formula	system	method	remark	lattice thermal conductivity at 300 K with defect scattering from force-constant changes only [W/(m·K)]
4H-carborundum	Zn replacing C, 4H structure, h site of the C sublattice, defect charge -1, 1 unpaired e⁻, 1 × 10^20 defects per cm³, scattering by free carriers omitted, mean over directions	PBEsol (partly with r²SCAN force constants) + T-matrix and Boltzmann transport	the same calculation in r2SCAN missed its lab check on dopants that give free carriers; the defect's scattering is probably a little low; leaves out scattering by the defect's spin or reorientation; rough, as its electronic state depends on the k-points; sensitive to a small gap between the defect's levels	122